Simulation summary

r²SCAN + spin-orbit coupling run on InS (R-3m) finished: undoped Seebeck coefficient (c, 600 K) = 25 μV/K
DFT-r2SCAN run on Zr3RuIr2Ga3 (P-62m), 193Ir Mössbauer resonance finished: quadrupole splitting (Ir) = 5.68 mm/s, field gradient Vzz (Ir) = 36.8 ×10²¹ V/m², field gradient's asymmetry (Ir) = 0.00
DFT-r2SCAN run on Ti2TaMn3 (P4/mmm) finished: log moment slope with log volume = 2.33
r²SCAN+rVV10 shifted to the HSE06 gap run on AgSe2Br6 (P-1) finished: refractive index at 589 nm = 1.77
r²SCAN+rVV10 with HSE06 band edges run on Bi2Se3/GeI2 bilayer finished: electron barrier from the lower sheet into the upper = -1.872 eV
DFT-HSE06 run on HgRh2Se4 (Fd-3m), point defect Ni(Rh) finished: transition level above valence band (0/-1) = 0.23 eV, transition level below conduction band (0/-1) = 0.72 eV
HSE06 + spin-orbit coupling run on GaAs/GaP1−xSbx (x = 0.3125) heterostructure, pseudomorphic on GaAs(001) (remark: the electron barrier from the first layer into the second and hole barrier from the first layer into the second missed their lab checks) finished: electron barrier from the first layer into the second = 0.371 eV
DFT-r2SCAN run on BaB12H12 (P31c), 600 K finished: lattice thermal conductivity within one 100 nm grain (a) = 0.71 W/(m K), lattice thermal conductivity within one 100 nm grain (b) = 0.71 W/(m K), lattice thermal conductivity within one 100 nm grain (c) = 0.80 W/(m K)
r²SCAN with HSE06 band edges run on tetragonal perovskite BaTiO3, point defect Eu(Ba), at the chemical potential limit most favorable to the defect (remark: By its imaginary polar vibration the perfect crystal would distort at 0 K, and these numbers are for the undistorted form) finished: formation energy with Fermi level at valence band top (charge +1) = -1.93 eV, formation energy with Fermi level at valence band top (charge 0) = 0.19 eV, formation energy with Fermi level at valence band top (charge -1) = 3.47 eV
DFT-r2SCAN run on CaB4O6F2 (P-1), 300 K finished: median lifetime (heat carriers along the best direction) = 1.5 ps
DFT-r2SCAN run on KAuO2 (Cmcm), 197Au Mössbauer resonance finished: quadrupole splitting (Au) = -1.35 mm/s, field gradient Vzz (Au) = -12.1 ×10²¹ V/m², field gradient's asymmetry (Au) = 0.54
DFT-r2SCAN run on SrAu2Zn3 (P6/mmm), 197Au Mössbauer resonance finished: quadrupole splitting (Au) = -1.35 mm/s, field gradient Vzz (Au) = -12.7 ×10²¹ V/m², field gradient's asymmetry (Au) = 0.00